Simulation summary

crystal; space group; theory; remark; net magnetic moment μ [μB per atom]; experiment
CrAs; Pnma; revPBE; in its own antiferromagnetic order; 0.00; CrAs (zincblende, F-43m): saturation moment per atom 1.5 μB (film, 300 K, epitaxial on GaAs(001), field in plane, SQUID magnetometry)
rutile FeF2; P42/mnm; LDA; in its own antiferromagnetic order; 0.00; "FeF2 (amorphous): saturation moment per atom 1.3 μB (film, approximate; saturated at high field, below 21 K, magnetization)"
manganese(II) iodide; P-3m1; HSE06+D3; "D3 may have made this false; in its own antiferromagnetic order"; 0.00; -
B2 RuGa; Pm-3m; B3LYP; -; 0.00; -